- CaZnSn [P63mc], (10-10) surface, 8.0 Å film: DFT (PBEsol) computed band gap 0.00 eV